Simulation summary

O diffusion from a deeper to a shallower site at Ni/Si-terminated NiSi(111), axes b < a < c, the most weakly bound atom of an adsorbed layer of 5.2 O atoms/nm² (4 per cell), with the others left on the surface, from its most stable site up to 2.15 Å deep to that on the surface by RPBE on rescaled rev-vdW-DF2 geometries (remark: not checked against measurements; the layer reconstructs the surface, and other reconstructions may be lower; the saddle leads to a state with a displaced host atom) => Ea (overall, without ZPE) 0.49 eV
Ir(111) with 5.9 Cl/nm² on the terrace, etch step *IrCl3 + *Cl → IrCl4(g) (the Ir is an adatom, and takes Cl from the terrace), in-plane supercell area: 1.02 nm2 by rev-vdW-DF2//r2SCAN+rVV10 (remark: not checked against measurements; the open-shell product is less sure) => overall barrier including desorption (largest rise from any state to a later one) 4.20 eV
OH-terminated α-cristobalite SiO₂(101), 4.9 single SiOH/nm², reaction Y-O-H* + Hf(NMe2)4 → Y-O-Hf(NMe2)3* + HNMe2 (next cycle's ligand exchange; following O-H* + YCp3 → O-Y(C5H5)2* + CpH and then O-Y(C5H5)2* + H2O → O-Y(C5H5)(OH)* + CpH and then O-Y(C5H5)(OH)* + H2O → O-Y(OH)2* + CpH; the grafted Y is bonded to three O and one OH of the surface), 1.63 nm² simulation cell by RPBE//r2SCAN+rVV10 (remark: r2SCAN+rVV10 missed its lab check on barriers; a barrierless path may exist; a lower path may exist; a surface group had already gained or lost an atom, unlike in the equation; includes a rearrangement after desorption; the reference surface relaxed to a lower form; the starting fragment isn't quite the equation's) => overall energy barrier including desorption (largest rise from any state to a later one) 0.32 eV
B diffusion toward the bulk at the Rh(111) surface, θ_B = 1.8 atoms/nm², lowest surface minimum → lowest subsurface minimum ≤ 2.15 Å deep by RPBE on rescaled rev-vdW-DF2 geometries (remark: not checked against measurements) => Ea (overall, without ZPE) 1.10 eV
penetration of atomic boron into the silicon-terminated (111) surface of C54-phase TiSi₂, axes a < b < c, 1.5 B atoms/nm², from its most stable site up to 2.15 Å deep to that 2.15 to 4.3 Å deep by RPBE on rescaled rev-vdW-DF2 geometries (remark: not checked against measurements; the clean surface is partly reconstructed) => Ea (overall, without ZPE) 1.36 eV
Si(111), with one H on each top Si atom, etch step (*Si)SiH2F → *SiF + SiH2(g) (SiH2 leaving), 1.15 nm² cell by rev-vdW-DF2//r2SCAN+rVV10 (remark: r2SCAN+rVV10 missed its lab check on barriers; a structure isn't fully relaxed; the products lie above the transition state; the saddle covers only part of the step) => overall barrier including desorption (largest rise from any state to a later one) 2.83 eV
inward diffusion of H at the Cu(111) surface, the most weakly bound atom of an adsorbed layer of 9.9 H atoms/nm² (5 per cell), with the others left on the surface, from its most stable site up to 2.15 Å deep to that 2.15 to 4.3 Å deep by r2SCAN+rVV10 on rescaled rev-vdW-DF2 geometries (remark: not checked against measurements) => Ea (overall, without ZPE) 0.38 eV
Nb(110) with 0.8 Cl/nm² on the terrace, etch step *NbCl + *Cl → NbCl2(g) (the Nb is an adatom, and takes Cl from the terrace), in-plane supercell area: 1.23 nm2 by RPBE//r2SCAN+rVV10 (remark: not checked against measurements; its electronic state is in doubt; the open-shell product is less sure) => overall barrier including desorption (largest rise from any state to a later one) 3.95 eV
hydroxylated tetragonal SrTiO3(001), SrO-ended, with 3.3 OH that bridge two Sr and 3.3 lattice OH per nm², etch step *Sr + *OH + HCl(g) → *Sr-Cl + H2O(g) (HCl turning OH into H2O, with its Cl going to Sr), in-plane supercell area: 1.21 nm2 by rev-vdW-DF2//r2SCAN+rVV10 (remark: not checked against measurements; a better way to the gas may need less; no saddle was found; the surface is metastable, as it has a lower form) => overall barrier including desorption (largest rise from any state to a later one) 1.13 eV
outward diffusion of H at the Al-terminated RuAl(100) surface, the most weakly bound atom of an adsorbed layer of 9.8 H atoms/nm² (7 per cell), with the others left on the surface, from its most stable site up to 2.15 Å deep to that on the surface by BEEF-vdW on rescaled rev-vdW-DF2 geometries (remark: not checked against measurements) => Ea (overall, without ZPE) 0.19 eV
Ru(0001) with 1.0 Cl/nm² on the terrace, etch step *RuO2 + *Cl → RuO2Cl(g) (the Ru is an adatom, and takes Cl from the terrace), in-plane supercell area: 1.01 nm2 by r2SCAN+rVV10 (remark: not checked against measurements; a structure isn't fully relaxed; the open-shell product is less sure) => overall barrier including desorption (largest rise from any state to a later one) 5.67 eV
fluorinated monoclinic HfO2(-111), with 18.3 F per nm², ligand transfer F* + BBr3 → Br* + BFBr2, which hands Br to a top Hf atom (originally bonded to 5 F and 3 O), 1.31 nm² cell by r2SCAN+rVV10 (remark: this method missed its lab check on barriers; a lower path may exist; a surface atom is also pulled from its site; the product has a lower form; the starting site has a lower form; the surface is metastable, as it has a lower form) => overall barrier including desorption (largest rise from any state to a later one) 0.90 eV